Sc5Bi4Se (I4/mmm)
functional: SevenNet-0 (machine-learned potential)
shear modulus (Hill average): 18.08 GPa
Young's modulus (Hill average): 49.39 GPa
elastic constant C11: 81.65 GPa
elastic constant C12: 67.16 GPa
elastic constant C13: 38.44 GPa
elastic constant C33: 99.88 GPa

Ni3IrPt4 (I4/mmm)
functional: SevenNet-l3i5 (machine-learned potential)
shear modulus (Hill average): 83.27 GPa
Young's modulus (Hill average): 225.0 GPa
elastic constant C11: 384.9 GPa
elastic constant C12: 158.7 GPa
elastic constant C13: 219.0 GPa
elastic constant C33: 304.4 GPa

VFePdNi (P2/m), at the lattice parameters of MnFePdNi
functional: SevenNet-0 (machine-learned potential)
shear modulus (Hill average): 50.50 GPa
Young's modulus (Hill average): 137.2 GPa
Poisson's ratio (Hill average): 0.359
longitudinal speed of sound in a polycrystal: 5.141 km/s
transverse speed of sound in a polycrystal: 2.413 km/s
elastic Debye temperature: 343.8 K

Cs4BeAs2 (R-3m)
functional: SevenNet-0 (machine-learned potential)
shear modulus (Hill average): 5.84 GPa
Young's modulus (Hill average): 15.34 GPa
elastic constant C11: 23.58 GPa
elastic constant C12: 10.85 GPa
elastic constant C13: 7.53 GPa
elastic constant C33: 23.65 GPa

Ba2In7Sn (P-4m2)
functional: PET-OMat-S (machine-learned potential)
shear modulus (Hill average): 7.06 GPa
Young's modulus (Hill average): 19.81 GPa
elastic constant C11: 38.69 GPa
elastic constant C12: 30.79 GPa
elastic constant C13: 30.05 GPa
elastic constant C33: 47.78 GPa

Rb5AgO2Se (P4/mmm)
functional: MACE-MPA-0 (machine-learned potential)
shear modulus (Hill average): 9.54 GPa
Young's modulus (Hill average): 24.83 GPa
elastic constant C11: 38.71 GPa
elastic constant C12: 5.96 GPa
elastic constant C13: 12.26 GPa
elastic constant C33: 53.86 GPa

Y4LuP5 (I4/m)
functional: PET-OMat-S (machine-learned potential)
shear modulus (Hill average): 57.48 GPa
Young's modulus (Hill average): 140.4 GPa
elastic constant C11: 181.6 GPa
elastic constant C12: 42.20 GPa
elastic constant C13: 28.05 GPa
elastic constant C33: 196.0 GPa

ordered K0.4Na0.6Br (C2/m)
functional: PET-MAD-S 1.6+D3(BJ) (machine-learned potential)
shear modulus (Hill average): 10.60 GPa
Young's modulus (Hill average): 26.87 GPa
Poisson's ratio (Hill average): 0.267
longitudinal speed of sound in a polycrystal: 3.313 km/s
transverse speed of sound in a polycrystal: 1.868 km/s
elastic Debye temperature: 199.4 K

NaLuSe2 (R-3m)
functional: PET-OMat-S (machine-learned potential)
shear modulus (Hill average): 25.32 GPa
Young's modulus (Hill average): 62.62 GPa
elastic constant C11: 89.03 GPa
elastic constant C12: 24.50 GPa
elastic constant C13: 19.60 GPa
elastic constant C33: 58.81 GPa

Cu5Rh7 (P3m1)
functional: PET-OMat-S (machine-learned potential)
shear modulus (Hill average): 75.63 GPa
Young's modulus (Hill average): 200.6 GPa
elastic constant C11: 324.6 GPa
elastic constant C12: 142.5 GPa
elastic constant C13: 122.1 GPa
elastic constant C33: 310.9 GPa

Cd4S2SeTe (R3m)
functional: PET-OMat-S (machine-learned potential)
shear modulus (Hill average): 25.75 GPa
Young's modulus (Hill average): 67.58 GPa
elastic constant C11: 91.49 GPa
elastic constant C12: 43.48 GPa
elastic constant C13: 43.77 GPa
elastic constant C33: 95.42 GPa

Sc3HfAg4 (I4/mmm), I4/mmm order with 50% unlike pairs
functional: PET-OMat-S (machine-learned potential)
shear modulus (Hill average): 24.36 GPa
Young's modulus (Hill average): 66.70 GPa
highest zone-centre vibration of the computed cell: 199.7 cm⁻¹
energy relative to the P4/mmm order: 6.859 meV/atom
Poisson's ratio (Hill average): 0.369
longitudinal speed of sound in a polycrystal: 3.918 km/s

CeMnFeGe2 (I-4m2)
functional: MACE-MPA-0 (machine-learned potential)
shear modulus (Hill average): 49.31 GPa
Young's modulus (Hill average): 125.6 GPa
elastic constant C11: 141.0 GPa
elastic constant C12: 60.57 GPa
elastic constant C13: 75.06 GPa
elastic constant C33: 126.8 GPa

Rb2Sn2PBi (P3m1)
functional: r2SCAN
shear modulus (Hill average): 13.18 GPa
Young's modulus (Hill average): 33.63 GPa
elastic constant C11: 42.38 GPa
elastic constant C12: 18.95 GPa
elastic constant C13: 16.24 GPa
elastic constant C33: 38.28 GPa

Ni10Au2In3Bi (Pmmm)
functional: MACE-MPA-0 (machine-learned potential)
shear modulus (Hill average): 55.31 GPa
Young's modulus (Hill average): 146.1 GPa
Poisson's ratio (Hill average): 0.321
longitudinal speed of sound in a polycrystal: 4.336 km/s
transverse speed of sound in a polycrystal: 2.228 km/s
elastic Debye temperature: 306.1 K

CsPbCO3F (P-6m2)
functional: PBEsol
shear modulus (Hill average): 16.19 GPa
Young's modulus (Hill average): 43.77 GPa
elastic constant C11: 73.75 GPa
elastic constant C12: 45.71 GPa
elastic constant C13: 28.79 GPa